First-principles data

At the HSE level, rhombohedral BeCd3Te3Se [No. 160] shows a formation enthalpy of -0.6 eV atom⁻¹.

At the HSE level, monoclinic CdHg2In3Sb3Te3 [No. 8] shows a formation enthalpy of -0.3 eV atom⁻¹.